formula, symmetry, theory, remark, energy of mixing from HfSiO4 and HfGeO4 in the I41/amd structure [meV/atom]
Hf2SiGeO8, I-4m2, DFT (LDA), doubtful: it includes the strain energy of another functional's geometry, 9.065